Simulation summary

Q: What does LAK + Landauer transport give for Ni solute at the Σ13(431)[-111] symmetric tilt grain boundary of fcc Cu (on Cu sites, solute coverage 1.02 atoms/nm²) (remark: the same calculation in r2SCAN missed its lab check on pure metals' clean boundaries; the solute hardly binds there; the solute's site lies off the boundary plane; may not be converged)?
A: The specific resistance added to the clean boundary's is 0.010 fΩ m², the specific resistance is 0.157 fΩ m², the mean electron reflection probability is 15.3 % and the Landauer conductance per area is 0.9774 ×10¹⁵ S/m².

Task: estimate the PBEsol + Landauer transport result for Ta at the Σ9 symmetric tilt GB in fcc Ir with boundary plane (221) and tilt axis [1-10] (on Ir sites, solute coverage 2.25 atoms/nm²) (remark: the same calculation in r2SCAN missed its lab check on pure metals' clean boundaries; may not be converged).
Answer: specific resistance added to the clean boundary's 0.135 fΩ m², specific resistance 0.745 fΩ m², mean electron reflection probability 59.6 % and Landauer conductance per area 0.7997 ×10¹⁵ S/m²